Calculations on TlV₂O₁₃I₃ [Ima2, orthorhombic] with DFT-r2SCAN yield a Tl 6s orbital occupancy per atom of 1.9, a DOS-weighted average of E − E_VBM over occupied Tl 6s states of -2.27 eV, a Tl 6p orbital occupancy per atom of 0.4, a DOS-weighted average of E − E_VBM over occupied Tl 6p states of -2.85 eV, a V 3d orbital occupancy per atom of 2.9 and a DOS-weighted average of E − E_VBM over occupied V 3d states of -3.55 eV.
Calculations on Cs2LiEuBr6 [Fm-3m] with r²SCAN+rVV10 yield a principal component of the electric field gradient at the cesium site of -0.30 ×10²¹ V/m², a Cs-site field-gradient asymmetry parameter of 0.00, a magnitude of e²qQ/h at the Cs site of 0.024 MHz, a highest-frequency Cs NQR line of 0.005 MHz, a principal component of the electric field gradient at the lithium site of 0.00 ×10²¹ V/m² and a principal component of the electric field gradient at the bromine site of 10.0 ×10²¹ V/m².
Calculations on AuPCl4 [P21/c] with r²SCAN+rVV10 shifted to the HSE06 gap yield a photon energy at which the direct absorption coefficient reaches 1 μm⁻¹ of 3.06 eV, a theoretical blueshift of the absorption onset from the bandgap of 0.07 eV, a photon energy at which the direct absorption coefficient reaches 10 μm⁻¹ of 3.12 eV, a coefficient of direct absorption for 589 nm light of 0.00 per μm and an ideal solar cell efficiency for a 0.5 μm thick absorber with direct absorption only of 3.8 %.
With DFT-r2SCAN, we obtain for Pt₃CuO₆ [Cmmm, orthorhombic] a formation enthalpy of -0.65 eV atom⁻¹.
With r²SCAN+rVV10, we obtain for C₁₀H₁₂Br₆N₄O [Fdd2, orthorhombic] an electron effective mass along [100] of 3.0 m₀ and a c-axis electron effective mass of 6.3 m₀.
Calculations on SnRh₂Ca [P4/mmm, tetragonal] with DFT-r2SCAN yield a bare Drude plasma energy of 3.14 eV, a smallest principal value of unscreened ħω_p of 2.83 eV, a first (lowest) plasmon energy of 11.37 eV, a solar absorptance αs (opaque) of 44 %, a visible light transmission (VLT) through a 10 nm film of 24 % and a hyperbolic bandwidth of 0.00 eV.
With r²SCAN+rVV10, we obtain for CuH₈C₁₀O₄F₆ [P-1, triclinic] a principal component of the electric field gradient at the copper site of -4.41 ×10²¹ V/m², a Cu-site field-gradient asymmetry parameter of 0.95, a magnitude of e²qQ/h at the Cu site of 23.5 MHz and a highest-frequency Cu NQR line of 13.4 MHz.
Calculations on PaNCl [Pmmn, orthorhombic] with r²SCAN+rVV10 yield a site-projected magnetic moment of Pa of 0.67 μB and a site-projected magnetic moment of N of -0.04 μB.
With r²SCAN shifted to the HSE06 gap, we obtain for thiospinel FeLu₂S₄ a long-wavelength refractive index of 2.29, a high-frequency relative permittivity of 5.23, a refractive index at a wavelength of 589 nm of 2.38, a photon energy at which the direct absorption coefficient reaches 1 μm⁻¹ of 2.99 eV, a theoretical blueshift of the absorption onset from the bandgap of 0.95 eV and a photon energy at which the direct absorption coefficient reaches 10 μm⁻¹ of 4.30 eV.
Calculations on FeTl₂Br₂F₂ [C2/m, monoclinic] with DFT-HSE06 yield a theoretical lowest direct bandgap of 3.68 eV and a theoretical band gap in the presence of spin-orbit coupling of 3.30 eV.
Calculations on Ni2GeSe4 [Pnma] with DFT-r2SCAN yield a formation energy relative to the convex hull of 15 meV per atom, a cohesive energy of the solid of 3.66 eV atom⁻¹ and a D_calc of 5.90 g/cm^3.
Calculations on Ti₅ScC₆ [C2/m, monoclinic] with DFT-r2SCAN yield a bare Drude plasma energy of 4.61 eV, a smallest principal value of unscreened ħω_p of 4.54 eV, a first (lowest) plasmon energy of 11.91 eV, a negative of the ratio of the real to the imaginary part of the permittivity at 633 nm of 0.01, a solar absorptance αs (opaque) of 46 % and a visible light transmission (VLT) through a 10 nm film of 35 %.
With DFT-r2SCAN, we obtain for In₃Pt₂RhMg₃ [P-62m, hexagonal] a density of states at the Fermi level with spin-orbit coupling of 0.38 per eV per atom.
Calculations on Pd9Bi2Te [P4/mmm] with DFT-r2SCAN yield a Te 5s orbital occupancy per atom of 1.8, an EF-referenced center of mass of the occupied Te 5s partial DOS of -12.30 eV, a Te 5p orbital occupancy per atom of 4.0 and an EF-referenced center of mass of the occupied Te 5p partial DOS of -4.90 eV.
Calculations on lanthanum tantalum oxynitride (LaTaON₂) [P1, triclinic] with DFT-r2SCAN yield a Bader volume averaged over La sites of 18.1 Å³, a Bader volume averaged over Ta sites of 9.5 Å³, a Bader volume averaged over O sites of 12.4 Å³ and a Bader volume averaged over N sites of 13.3 Å³.
With r²SCAN+rVV10, we obtain for C₁₈H₈N₅S₂ [P2₁/m, monoclinic] a principal component of the electric field gradient at the sulfur site of 18.9 ×10²¹ V/m², a S-site field-gradient asymmetry parameter of 0.21, a magnitude of e²qQ/h at the S site of 31.7 MHz and a highest-frequency S NQR line of 16.0 MHz.